Simulation summary

Task: estimate the a learned potential, on slabs that it relaxed and DFT didn't result for MoFe4Sb4 (I4/m).
Answer: mean surface energy of the equilibrium shape, from slabs that a learned potential relaxed and DFT didn't 0.82 J/m², share of the equilibrium shape on its main form of face, from slabs that a learned potential relaxed and DFT didn't 66 %, flatness of the equilibrium shape, from slabs that a learned potential relaxed and DFT didn't 1, elongation of the equilibrium shape, from slabs that a learned potential relaxed and DFT didn't 1.83 and sphericity of the equilibrium shape, from slabs that a learned potential relaxed and DFT didn't 0.84

Q: What does a learned potential, on slabs that it relaxed and DFT didn't give for Pr2TeSe2 (Pnma)?
A: The mean surface energy of the equilibrium shape, from slabs that a learned potential relaxed and DFT didn't is 0.78 J/m², the share of the equilibrium shape on its main form of face, from slabs that a learned potential relaxed and DFT didn't is 23 %, the flatness of the equilibrium shape, from slabs that a learned potential relaxed and DFT didn't is 1.03, the elongation of the equilibrium shape, from slabs that a learned potential relaxed and DFT didn't is 1.01 and the sphericity of the equilibrium shape, from slabs that a learned potential relaxed and DFT didn't is 0.94.

Task: estimate the a learned potential, on slabs that it relaxed and DFT didn't result for sodium disilicate (P2/c).
Answer: mean surface energy of the equilibrium shape, from slabs that a learned potential relaxed and DFT didn't 0.47 J/m², share of the equilibrium shape on its main form of face, from slabs that a learned potential relaxed and DFT didn't 42 %, flatness of the equilibrium shape, from slabs that a learned potential relaxed and DFT didn't 1.07, elongation of the equilibrium shape, from slabs that a learned potential relaxed and DFT didn't 3.47 and sphericity of the equilibrium shape, from slabs that a learned potential relaxed and DFT didn't 0.72

Q: What does a learned potential, on slabs that it relaxed and DFT didn't give for pyrochlore yttrium dititanate?
A: The mean surface energy of the equilibrium shape, from slabs that a learned potential relaxed and DFT didn't is 1.47 J/m², the share of the equilibrium shape on its main form of face, from slabs that a learned potential relaxed and DFT didn't is 99 %, the flatness of the equilibrium shape, from slabs that a learned potential relaxed and DFT didn't is 1, the elongation of the equilibrium shape, from slabs that a learned potential relaxed and DFT didn't is 1 and the sphericity of the equilibrium shape, from slabs that a learned potential relaxed and DFT didn't is 0.93.